VIrS4 [P21/c], under an applied pressure of 5 GPa by HSEsol => calculated energy band gap 0.00 eV
ordered Sn0.125Si0.875 [Amm2] by GW (G0W0 from PBEsol) => calculated energy band gap 0.63 eV
Cs2MnCl6 [Fm-3m] by HSE03 => calculated energy band gap 1.95 eV
LiInTe2 [P3m1], under biaxial strain of +2.25% in the (0001) plane by B3LYP => calculated energy band gap 0.86 eV; vs lab value: unstrained LiInTe2 (tetragonal, I-42d): band gap = 1.5 eV (direct)
gamma-GeTe [Pnma] by DFT-HSE06 => calculated energy band gap 0.66 eV; vs lab value: GeTe (amorphous): optical gap = 0.7 eV (298 K, Tauc gap)
B2NP [Pmm2] by DFT-HSE06 => calculated energy band gap 1.05 eV
MgCdZn2Te4 [Cm] by HSE06@PBE => calculated energy band gap 2.05 eV
CsInSe [Cmcm] by PBE0 => calculated energy band gap 1.10 eV